{"formula": "Ba-Sr-Zn compound Ba₅SrZn₂", "sg": "I4/mmm", "xc": "r2SCAN", "density of states within about 0.4 eV of the Fermi level [states/eV per atom]": 1.114, "highest zone-centre vibration of the computed cell [cm⁻¹]": 99.95, "energy of mixing from Sr3Zn and Ba3Zn in the P4/mmm structure [meV/atom]": -6.190}
{"formula": "hafnium palladium antimonide Hf₂PdSb₃", "sg": "P4̄m2", "xc": "HISS", "density of states within about 0.4 eV of the Fermi level [states/eV per atom]": 0.366}
{"formula": "Ti-In compound Ti₄In", "sg": "Immm", "xc": "HSE12", "density of states within about 0.4 eV of the Fermi level [states/eV per atom]": 0.474}
{"formula": "Co-Pd-Ni compound CoPdNi₄", "sg": "P2/m", "xc": "PBEsol+SOC", "density of states within about 0.4 eV of the Fermi level [states/eV per atom]": 1.445, "largest spin moment on one atom [μB]": 1.832, "largest orbital moment on one atom, in size [μB]": 0.098}
{"formula": "NaLi2Se9", "sg": "Imm2", "xc": "HSEsol", "density of states within about 0.4 eV of the Fermi level [states/eV per atom]": 0.216}
{"formula": "Ni5AuSn6", "sg": "R-3", "xc": "r2SCAN+SOC", "density of states within about 0.4 eV of the Fermi level [states/eV per atom]": 0.456}
{"formula": "Hf2Ta3VC6", "sg": "P-3m1", "xc": "AM05", "density of states within about 0.4 eV of the Fermi level [states/eV per atom]": 0.323}
{"formula": "Ca-Y-Lu-Rh compound Ca₃YLu₂Rh₆", "sg": "Cmmm", "xc": "r2SCAN+D3(BJ)-ATM", "density of states within about 0.4 eV of the Fermi level [states/eV per atom]": 0.357, "energy of mixing from CaYRh2 and CaLuRh2 in the P4/mmm structure [meV/atom]": 1.687}
{"formula": "Mg-Ir-Mn compound Mg₄IrMn", "sg": "I422", "xc": "r2SCAN", "density of states within about 0.4 eV of the Fermi level [states/eV per atom]": 0.485, "spin polarisation near the Fermi level [%]": -34.56, "highest zone-centre vibration of the computed cell [cm⁻¹]": 293.5, "largest spin moment on one atom [μB]": 4.025}
{"formula": "yttrium hafnium zirconium phosphide Y₄HfZrP₆", "sg": "Cmmm", "xc": "r2SCAN", "density of states within about 0.4 eV of the Fermi level [states/eV per atom]": 0.253, "highest zone-centre vibration of the computed cell [cm⁻¹]": 336.1, "energy of mixing from Y2ZrP3 and Y2HfP3 in the I4/mmm structure [meV/atom]": -0.221}
{"formula": "nickel tungsten selenide NiWSe₄", "sg": "P2/c", "xc": "LDA", "density of states within about 0.4 eV of the Fermi level [states/eV per atom]": 0.664}
{"formula": "Nb-Mn-Co-Pd compound Nb₆Mn₄CoPd", "sg": "I4/mmm", "xc": "PBEsol", "density of states within about 0.4 eV of the Fermi level [states/eV per atom]": 0.808, "spin polarisation near the Fermi level [%]": -0.53, "shear modulus (Hill average) [GPa]": 69.55, "Young's modulus (Hill average) [GPa]": 188.9, "elastic constant C11 [GPa]": 291.1, "elastic constant C12 [GPa]": 190.6}
{"formula": "Ni-Au-Cu-Sn compound NiAuCu₂Sn₈", "sg": "I4/mmm", "xc": "LDA", "density of states within about 0.4 eV of the Fermi level [states/eV per atom]": 0.446}
{"formula": "Cr-Pd-Au compound CrPd₄Au", "sg": "Pmmm", "xc": "v2-sregTM", "density of states within about 0.4 eV of the Fermi level [states/eV per atom]": 0.995, "spin polarisation near the Fermi level [%]": 35.01, "largest spin moment on one atom [μB]": 2.989}
{"formula": "Ti-Nb-Ru compound TiNb₂Ru₃", "sg": "P4/mmm", "xc": "HSE12s", "density of states within about 0.4 eV of the Fermi level [states/eV per atom]": 0.708}
{"formula": "Zr-Ti-Cu-Ag compound Zr₆Ti₄CuAg", "sg": "I4/mmm", "xc": "SCAN", "density of states within about 0.4 eV of the Fermi level [states/eV per atom]": 1.100}
{"formula": "Co-Zn-Ga-Sn compound Co₆ZnGaSn₄", "sg": "P6/mmm", "xc": "rMS-RPBEl", "density of states within about 0.4 eV of the Fermi level [states/eV per atom]": 0.669, "spin polarisation near the Fermi level [%]": -48.38, "largest spin moment on one atom [μB]": 0.879}
{"formula": "Ga₂InNSb₂", "sg": "Cm", "xc": "PBEsol", "density of states within about 0.4 eV of the Fermi level [states/eV per atom]": 0.100}
{"formula": "Mo4Cr", "sg": "P-1", "xc": "HSEsol", "density of states within about 0.4 eV of the Fermi level [states/eV per atom]": 0.487}
{"formula": "barium strontium gallium silicide BaSrGa₂Si₂", "sg": "Pmm2", "xc": "r2SCAN+rVV10", "density of states within about 0.4 eV of the Fermi level [states/eV per atom]": 0.378}
{"formula": "Ga5AlN2Sb4", "sg": "P3m1", "xc": "LDA", "density of states within about 0.4 eV of the Fermi level [states/eV per atom]": 0.156}
{"formula": "iron cobalt silicide Fe₂CoSi", "sg": "C2/m", "xc": "r2SCAN", "density of states within about 0.4 eV of the Fermi level [states/eV per atom]": 0.741, "spin polarisation near the Fermi level [%]": -37.23, "highest zone-centre vibration of the computed cell [cm⁻¹]": 369.4, "largest spin moment on one atom [μB]": 2.641}
{"formula": "Fe-Pt compound FePt", "sg": "Fddd", "measured": "FePt (chemically ordered): ordered moment = 2.8 μB (for Fe, neutron diffraction)", "xc": "PBEsol+SOC", "density of states within about 0.4 eV of the Fermi level [states/eV per atom]": 0.977, "largest spin moment on one atom [μB]": 2.875, "largest orbital moment on one atom, in size [μB]": 0.077}
{"formula": "AlB2-type TaB₂", "xc": "BEEF-vdW", "density of states within about 0.4 eV of the Fermi level [states/eV per atom]": 0.349, "Drude plasma energy (mean over directions) [eV]": 8.981, "Drude plasma energy (in the basal plane) [eV]": 8.837, "Drude plasma energy (along c) [eV]": 9.262, "resistivity times mean free path, ρλ (mean over directions) [10⁻¹⁶ Ω m²]": 5.830, "resistivity times mean free path, ρλ (in the basal plane) [10⁻¹⁶ Ω m²]": 5.952}